First-principles data

| crystal | space group | system | method | remark | result |
|---|---|---|---|---|---|
| Na4Be4AsP3 | Imm2 | - | HSE06 | - | calculated band gap 1.94 eV |
| CdAl2SeTe3 | P1 | -1.5% uniaxial strain along [010] | PBEsol | without LO-TO splitting | highest zone-center phonon frequency 345 cm⁻¹ |